First-principles data

When geikielite (MgTiO3) (R-3) (element: Ti) is calculated with PBEsol, harmonic, the PBEsol rms displacement of Ti along one axis at 298 K is 0.063 Å.